Simulation summary

At the PBE+D3(BJ) level, the (001) facet of NaPF6 [Fm-3m] (thickness t = 11.7 Å) shows an ionization potential of 9.33 eV.

Experiment gives NaSbO3 (R-3) a density of 4.8 g/cm³ (powder, commercial grade, about 95% pure) and a = 5.33, c = 15.98 Å (E2_2 (ilmenite type)). At the DFT-PBE level, ilmenite NaSbO3 [R-3] shows a density of 4.703 g/cm³, a mean distance to the nearest neighbour of 2.081 Å, a lattice constant a of 5.385 Å, a lattice constant c of 16.26 Å and a mean distance from Sb to its 3 nearest neighbours of 2.015 Å.

At the DFT-PBE level, the (100) facet of Pt2Ni3 [C2/m] (thickness t = 3.7 Å) shows a magnetic moment of 0.68 μB/atom.

According to DFT-PBEsol, the (10-10) facet of 2H-GaP (thickness t = 10.0 Å) has a mean distance to the nearest neighbour of 2.311 Å, a distance between the film's outermost nuclei of 8.182 Å and a shortest distance between two atoms of 2.249 Å.

At the vdW-DF-C09 level, the (100) facet of Ti2GeSi3 [C2] (thickness t = 6.4 Å) (remark: doubtful: it includes the strain energy of another functional's geometry) shows a surface energy of 2.15 J/m2.

At the DFT-PBE level, ZnCd3O4 [P-43m] shows a formation energy of -1.10 eV/atom.

At the PBE+D3(BJ) level, the neutral point defect V_S (site 1 of 4) in NbW3S8 [Pmm2] (24-atom supercell) shows a mean outward shift of the defect site's first shell of neighbours of -0.037 Å and a largest shift of a host atom of 0.048 Å.

According to PBE+D4, the (001) facet of Li4NH [I41/a] (thickness t = 4.9 Å) has a surface energy of 0.87 J/m2.

At the r2SCAN+rVV10 level, a 2D slab of TiSnS3Se [Pm] (thickness of 2 layers) shows a cleavage energy of 0.30 J/m2.

As measured, bulk Te (P3121) has a band gap of 0.33 eV (bulk). According to DFT (LDA), the (0001) facet of trigonal Te [P3121] (thickness t = 9.9 Å) has a calculated band gap of 0.00 eV.

According to PET-OMAD-S (machine-learned potential), the (311) facet of SrH2 [Fm-3m] (thickness t = 10.6 Å) has a surface energy of 0.85 J/m2.

At the PET-OMat-S (machine-learned potential) level, the (11-20) surface of CoFe [R-3m] (3.7 Å film) shows a surface energy of 2.42 J/m2.